Within DFT (PBEsol), AuAg3In [R3m] (-3% biaxial strain in the (0001) plane) (remark: doubtful) is found to have a strain-induced change in total energy of 18.77 meV per atom.
trigonal Sc2AlN3 [P-3m1] (uniaxial strain ε = -1.6% along [0001]) was studied in DFT (PBE), where its strain-induced change in total energy equals 3.900 meV per atom and its σ (uniaxial, tension positive) equals -7.018 GPa.